With r2SCAN+rVV10, we obtain for AcRb₂SmTe₄ (space group P2/m) a hole band mass in a direction inclined at 2° to [100] of 0.49 m0, a hole effective mass along [010] of 0.55 m0 and a hole effective mass at 2° from the c* axis of 2.4 m0.

Calculations on PdSe₃Sn (space group C2/m) with r2SCAN+rVV10 yield a hole eff. mass (13° from [101]) of 0.64 m0, a hole eff. mass (14° from [101̄]) of 1.2 m0 and a hole effective mass along [010] of 1.3 m0.

With r2SCAN+rVV10, we obtain for Cs₂Na₂NpSe₄ (space group C2/m) a hole band mass in a direction inclined at 10° to [100] of 0.94 m0, a hole effective mass at 10° from the c* axis of 3.7 m0 and a hole effective mass along [010] of 5.6 m0.

With r²SCAN, we obtain for GaS₉SbTb₄ (space group Aea2) an a-axis hole mass m_h,a of 1.7 m0, a hole effective mass along [010] of 2.5 m0 and a hole effective mass along c of 6.6 m0.